Computed values

RPBE predicts that Si₇C (P4̄3m) has a mean density of states in a window of roughly ±0.4 eV centred on E_F of 0.066 states/eV per atom.